Within PBE+D3(BJ), Al3B5N8 [No. 156] (at 0.5 GPa) is found to have a lattice constant a of 2.616 Å, a lattice constant c of 25.90 Å, a density of 2.672 g/cm³, a mean distance to the nearest neighbour of 1.634 Å, a shortest distance from N to its first shell of neighbours of 1.511 Å and a longest distance from N to its first shell of neighbours of 2.015 Å.
Within PBE, bct Si [No. 139] is found to have a lowest optical phonon at the zone centre (negative if imaginary) of 145.6 cm⁻¹.